r²SCAN on r²SCAN+rVV10 geometries predicts that 2H-MoS2 (space group P63/mmc) with Ta replacing 4.17% of the Mo atoms (7.7×10²⁰ cm⁻³) (bulk layered host at its undoped r2SCAN+rVV10 lattice constants, regularly spaced neutral dopants, without spin-orbit effects) (remark: not checked against measurements) has a p/NA of 1.